[BEEF-vdW] CHfMoN (Pmn2_1): volume = 11.6 Å³ per atom
[r²SCANh] LaNbO8Zr2 (I-4): computed band gap = 4.92 eV
[PET-MAD-S 1.6 (machine-learned potential)] InO8SbV2 (P2): volume = 19.0 Å³ per atom
[WC] LaRbSTe (R3m): electron effective mass = 0.62 electron masses
[r²SCAN] AgIrS2 (R-3m): formation energy = -0.41 eV per atom
[r²SCAN] ZrCu2Ni2Ga (Imm2), -1% biaxial strain in the (001) plane (remark: without LO-TO splitting): highest zone-center phonon = 372 cm⁻¹
[PBEsol] K2O6RuSc (Amm2): formation energy = -1.69 eV per atom
[ωB97X] Mg2OS (Pmmn), at 4 GPa: computed band gap = 9.42 eV
[HSE06] AgRbS (P6_3/mmc): lattice constant a = 4.400 Å, lattice constant c = 9.858 Å, density = 4.528 g/cm³, mean distance to the nearest neighbour = 2.874 Å
[r²SCAN] Br4Cl2TeTl2 (I4/m): formation energy = -0.87 eV per atom
[HSEsol+SOC] La2GaSi2Ge (P-6m2), on the lattice of La2GaAl2Ge: density of states within about 0.2 eV of the Fermi level = 0.515 states/eV per atom
[LDA] La6N4STe (C2/m): volume = 21.0 Å³ per atom
[HLE17] HfS6TiZr (P3m1), +1.5% uniaxial strain along [11-20], other dimensions held (remark: doubtful: the cells may differ in a second way, such as a distortion that only some of them made, so their differences needn't come from the stated change): computed smallest direct gap = 0.563 eV
[PBEsol] L12 Ni3Sn (Pm-3m) (remark: without LO-TO splitting): highest zone-center phonon = 262 cm⁻¹
[PBEsol] CsYSnCl6 (P312), -1.5% biaxial strain in the (0001) plane (remark: without LO-TO splitting): highest zone-center phonon = 253 cm⁻¹
[HSE06] AlGaN2 (R3m): computed smallest direct gap = 3.882 eV
[LDA] ordered ZnS0.5Se0.5 (P-4m2), +0.8% biaxial strain in the (001) plane: energy relative to the unstrained cell = 0.727 meV/atom, mean in-plane stress, positive in tension = 0.744 GPa
[HSE06] CuLaPdZn (R3m): lowest optical phonon at the zone centre (negative if imaginary) = 82.92 cm⁻¹
[r²SCAN] wolframite-type GaO4Ta, +0.5% uniaxial strain along [100]: longest distance from Ga to its first shell of neighbours = 2.044 Å, mean transverse strain = -0.179 %
[PET-MAD-S 1.6 (machine-learned potential)] Nb2Si6W (C222): shear modulus (Hill average) = 150.5 GPa, Young's modulus (Hill average) = 352.9 GPa, Poisson's ratio (Hill average) = 0.172, longitudinal speed of sound in a polycrystal = 7.330 km/s, transverse speed of sound in a polycrystal = 4.611 km/s, elastic Debye temperature = 626.6 K
[TM] L10 MnPd (P4/mmm), -2.25% uniaxial strain along [110]: density of states within about 0.4 eV of the Fermi level = 0.539 states/eV per atom, largest spin moment on one atom = 3.878 μB, energy relative to the unstrained cell = 4.459 meV/atom, uniaxial stress, positive in tension = -3.773 GPa; vs experiment: unstrained MnPd (CuAuI type, P4/mmm): ordered moment 4.4 μB (for Mn, 298 K, neutron diffraction)
[PBEsol] Fe2GaY2 (Immm), on the lattice of Y2Ru2Ga: magnetic moment = 0.41 μB per atom
[vdW-DF2] AgCaH6Rh (F-43m), +1.5% uniaxial strain along [001]: energy relative to the unstrained cell = 0.345 meV/atom, uniaxial stress, positive in tension = 0.862 GPa
[MS-B86bl] InO3Sb (R3m): computed band gap = 2.72 eV
[SevenNet-l3i5 (machine-learned potential)] Ag2NaInBr4 (P2/m), on the lattice of K2NaInBr4: lowest optical phonon at the zone centre (negative if imaginary) = -63.89 cm⁻¹
[rev-vdW-DF2] Al3NiW2 (R-3m), -4.5% uniaxial strain along [0001]: lowest optical phonon at the zone centre (negative if imaginary) = 116.8 cm⁻¹
[HSE06] BaNaMg2In2 (P-3m1), on the lattice of BaCaMg2In2: density of states within about 0.2 eV of the Fermi level = 0.520 states/eV per atom
[PBEsol] AlMg2Y3 (P4/mmm), on the lattice of Y3Ag2Al: resistivity from phonons at 300 K (in the basal plane) = 95.83 μΩ cm, resistivity from phonons at 300 K (along c) = 86.74 μΩ cm, electron-phonon coupling constant λ = 0.733, electrons' mean free path at 300 K = 2.451 nm
[r²SCAN] Ga4NAs2Sb (I-42m) (remark: without LO-TO splitting): highest zone-center phonon = 523 cm⁻¹
[MS0] ordered Sc0.2In0.8N (I-4m2): hole mass (harmonic mean over directions) = 0.597 m_e
[PET-MAD-S 1.6 (machine-learned potential)] Ru2CuAl (P4mm): bulk modulus = 196 GPa
[r²SCAN] AgCuGeHgSe3Te (P1): density of states within about 0.4 eV of the Fermi level = 0.129 states/eV per atom, highest zone-centre vibration of the computed cell = 253.0 cm⁻¹, energy of mixing from Ag2HgGeSe3Te and Cu2HgGeSe3Te in the Cm structure = -0.443 meV/atom